Formula & System & Theory & Remark & Result \\
\hline
antipolar Pbca HfO$_{2}$ (210) slab in vacuum (7 cation layers) & indexed on a 10.0 × 5.2 × 5.0 Å cell, bare & r²SCAN+rVV10 & not checked against measurements & spacing between cation layers 1 and 2 (counted from the face with the higher vacuum level) 1.824 Å; spacing between cation layers 2 and 3 (counted from the face with the higher vacuum level) 1.658 Å; spacing between cation layers 3 and 4 (counted from the face with the higher vacuum level) 2.036 Å; spacing between cation layers 4 and 5 (counted from the face with the higher vacuum level) 1.506 Å; spacing between cation layers 5 and 6 (counted from the face with the higher vacuum level) 2.209 Å; spacing between cation layers 6 and 7 (counted from the face with the higher vacuum level) 1.280 Å \\
slab model of the monoclinic Hf$_{0.5}$Zr$_{0.5}$O$_{2}$ (010) surface (P21/c, free-standing, 6 cation layers) & Hf and Zr in alternate planes, with 1 × (3 O replaced by 2 N) on each face per 27 Å² cell & r²SCAN+rVV10 & not checked against measurements & spacing between cation layers 1 and 2 (counted from the face with the higher vacuum level) 2.459 Å; spacing between cation layers 2 and 3 (counted from the face with the higher vacuum level) 2.612 Å; spacing between cation layers 3 and 4 (counted from the face with the higher vacuum level) 2.602 Å; spacing between cation layers 4 and 5 (counted from the face with the higher vacuum level) 2.618 Å; spacing between cation layers 5 and 6 (counted from the face with the higher vacuum level) 2.148 Å \\
free-standing (111) slab of polar orthorhombic (Pca21) ZrO$_{2}$ with 5 cation layers & polar axis c, with 6 H2O taken up on each face per 46 Å² cell & r²SCAN+rVV10 & not checked against measurements & spacing between cation layers 1 and 2 (counted from the polarization's positive face) 2.991 Å; spacing between cation layers 2 and 3 (counted from the polarization's positive face) 2.988 Å; spacing between cation layers 3 and 4 (counted from the polarization's positive face) 2.985 Å; spacing between cation layers 4 and 5 (counted from the polarization's positive face) 2.975 Å \\